At the r²SCAN+rVV10 level, the Mg_3 cluster on Ru(0001) with a 1/4 ML (2×2) O overlayer in hcp hollow sites (lowest flat-lying form) (remark: the slab's magnetism may be an artefact) shows a r_min(Mg-Mg) within the cluster of 2.93 Å, a min. distance to a surface oxygen atom of 1.95 Å, a qB(cluster) of 3.92 e, a net spin magnetization of the cluster by Hirshfeld partitioning of 0.0 μB and a cluster/support interaction energy with the isolated cluster kept at its adsorbed geometry (positive for attraction) of 7.29 eV.